Calculated properties

Task: estimate the GGA-PBEsol result for a neutral O-site vacancy (V_O) (site 3 of 6) in H3 Li1 O6 Se2 [Pc] (48-atom cell).
Answer: theoretical widest gap in the density of states around EF 2.982 eV and theoretical gap between the highest occupied and lowest unoccupied levels 2.982 eV
In experiments on undoped H3 Li1 O6 Se2 (Pc), the optical gap is 4.9 eV (single crystal, 293 K, optical absorption edge).

Q: What does MACE-MPA-0 (machine-learned potential) give for the (101) α-iron disilicide surface (7.1 Å film)?
A: The surface energy γ is 1.6 J/m².

Q: What does vdW-DF-cx give for the (101) surface of lanthanum ruthenium phosphide LaRu₂P₂ [I4/mmm] (3.8 Å film) (remark: doubtful: it includes the strain energy of another functional's geometry)?
A: The surface energy γ is 2.0 J/m².

Task: estimate the HSE06 result for Ag2 Hg1 Se3 Si1 Te1 [Cm].
Answer: theoretical widest gap in the density of states around EF 0.813 eV and theoretical gap between the highest occupied and lowest unoccupied levels 0.813 eV

Q: What does rSCAN give for a neutral Pd-on-Pt antisite (site 2 of 4) in Pt9Pd2Au [P4/mmm] (24-atom cell, from the pure elements) (remark: doubtful: it includes the strain energy of another functional's geometry)?
A: The formation energy is -0.1 eV.

Task: estimate the HSE06 result for a vanadium atom occupying a Hf lattice site in hafnium silver sulfide HfAg₃S₄ [P4̄3m] (1 in 4).
Answer: substitution energy 0.5 eV

Q: What does r²SCAN give for the (110) intermetallic Ti₈Zn surface [I4/mmm] (12.2 Å film)?
A: The surface energy γ is 2.1 J/m².

Task: estimate the r²SCAN result for intermetallic TiV₅W₆ [Immm].
Answer: V/N 15 Å³/atom

Q: What does r²SCAN give for the barium copper gold oxide Ba₂CuAuO₄ [P4/mmm]?
A: The unit cell dimension a is 3.829 Å, the cell parameter along the c axis is 9.183 Å, the mass per unit volume is 7.390 g/cm^3, the mean nearest-neighbour (NN) spacing is 2.152 Å and the average distance between Cu and its 4 nearest neighbours is 1.914 Å.

Q: What does HSE06 give for a neutral Rb antisite on the Ag site (Rb_Ag) in rubidium silver antimonide Rb₅AgSb₂ [R3̄m] (32-atom cell, from the pure elements) (remark: doubtful: it includes the strain energy of another functional's geometry)?
A: The formation energy is 1.6 eV.

Task: estimate the rev-vdW-DF2 result for a neutral Hf vacancy (15-fold site) in Hf4Al3 [Cmmm] (28-atom cell, Al-rich) (remark: doubtful: it includes the strain energy of another functional's geometry).
Answer: formation energy 3.2 eV

Q: What does PET-OMat-S (machine-learned potential) give for the (101) intermetallic Ca₂Rh surface [I4/mcm] (4.6 Å film)?
A: The surface energy γ is 0.6 J/m².